Simulation summary

Formula & Case & Functional & Remark & Initial-state O 1s binding-energy shift (relative to its element's mean in the defect-free film) [eV] & Initial-state O 1s binding-energy shift (relative to the same atom without the defect) [eV] \\
\hline
amorphous phase of InGaZnO4 (3 K/ps quench) & O atom (bonded to 1 In, 1 Ga and 2 Zn; 3.05 Å from the defect) at interstitial H (charge -1; as H on metal; nearest metals In at 1.8 Å, Zn at 1.9 Å, Zn at 2.1 Å, Zn at 2.3 Å and In at 3.2 Å) & r²SCAN & not checked against measurements; a learned potential made the glass; usually not the lowest form at this charge; includes a lasting rearrangement of the glass; without the cell's charged background, about 0.2 eV higher per unit of positive charge; with the core hole its sign may differ & 0.45 & 0.07 \\